Calculated properties

Within DFT (PBEsol), Cd2ZnTe3 in P3m1 (-3.6% biaxial strain in the (0001) plane, other dimensions held) is found to have an energy relative to the unstrained cell of 29.04 meV/atom and a mean in-plane stress, positive in tension of -4.182 GPa.

cubic InF3 in Pm-3m ((001)-plane biaxial strain: -3.6%) was studied in DFT (PBEsol), where its energy relative to the unstrained cell equals 43.02 meV/atom and its mean in-plane stress, positive in tension equals -11.42 GPa.

YSc3AlN5 in Imm2 (-1.2% biaxial strain in the (010) plane) was studied in DFT (PBEsol), where its energy relative to the unstrained cell equals 5.044 meV/atom and its mean in-plane stress, positive in tension equals -5.916 GPa.

Tl2As2SnS6 in P-3 (+1.2% biaxial strain in the (0001) plane) was studied in DFT (PBE), where its energy relative to the unstrained cell equals 2.073 meV/atom, its mean in-plane stress, positive in tension equals 1.053 GPa and its hole mass (harmonic mean over directions) equals 1.526 m_e.